Calculated properties

According to vdW-DF-cx, KCaBi (space group P4/nmm) has a net magnetic moment of 0.00 μB/atom.
According to r2SCAN+rVV10, Mg(HF2)2 (space group P4/nbm) has a net magnetic moment of 0.00 μB/atom.
At the r2SCAN+rVV10 level, MnOF (space group P2_1/m) shows a net magnetic moment of 0.00 μB/atom.
At the r2SCAN meta-GGA level, LiPF6 (space group P42nm) shows a net magnetic moment of 0.00 μB/atom.
At the r2SCAN+U level, CoPt2IrO6 (space group Imma) shows a net magnetic moment of 0.24 μB/atom.
At the r2SCAN meta-GGA level, pyrochlore Gd2Hf2O7 shows a net magnetic moment of 0.00 μB/atom.
According to r2SCAN meta-GGA, Cu4NiGe2S7 (space group C2) has a net magnetic moment of 0.00 μB/atom.
According to r2SCAN+rVV10, Sn2P2S6 (space group C2/c) has a net magnetic moment of 0.00 μB/atom.
According to r2SCAN meta-GGA, PtKrF6 (space group P-1) has a net magnetic moment of 0.00 μB/atom.
According to r2SCAN+rVV10, Tl2MgSnSe4 (space group P42/mcm) has a net magnetic moment of 0.00 μB/atom.
At the r2SCAN+U level, K4Ni3O7 (space group C2) shows a net magnetic moment of 0.00 μB/atom.
According to DFT (PBE), K3AlH6 (space group P2_1/c) has a net magnetic moment of 0.00 μB/atom.
At the r2SCAN meta-GGA level, FeNiP (space group Pnma) shows a net magnetic moment of 0.34 μB/atom.
According to r2SCAN meta-GGA, RbHoCl4 (space group P2/c) (remark: 4f moments left out) has a net magnetic moment of 0.00 μB/atom.
According to r2SCAN+U, Li3Fe2PdF12 (space group Cmm2) (remark: the magnetic order is undecided) has a net magnetic moment of 0.06 μB/atom.
According to r2SCAN meta-GGA, TlLu2AsSe2 (space group P-3m1) has a net magnetic moment of 0.00 μB/atom.
At the r2SCAN meta-GGA level, Co3Ga2Ge2 (space group R-3m) shows a net magnetic moment of 0.00 μB/atom.
At the r2SCAN meta-GGA level, Cs8Te3 (space group Pm-3m) shows a net magnetic moment of 0.00 μB/atom.
At the HSE06 hybrid DFT level, orthorhombic NdCrO3 (remark: 4f moments left out) shows a net magnetic moment of 0.00 μB/atom.
At the r2SCAN+rVV10 level, Ac2HfN2Se2 (space group I4/mmm) shows a net magnetic moment of 0.00 μB/atom.
According to r2SCAN meta-GGA, Ta4Co3Sn4 (space group P-43m) has a net magnetic moment of 0.00 μB/atom.
According to DFT (PBE), Gd3CSe2F (space group P63/mmc) has a net magnetic moment of 1.00 μB/atom.
According to r2SCAN+rVV10, Cs2ThUTe6 (space group Fm-3m) (remark: the magnetic order is undecided) has a net magnetic moment of 0.08 μB/atom.
According to r2SCAN meta-GGA, Sr2Th3Pa2O13 (space group R3m) has a net magnetic moment of 0.00 μB/atom.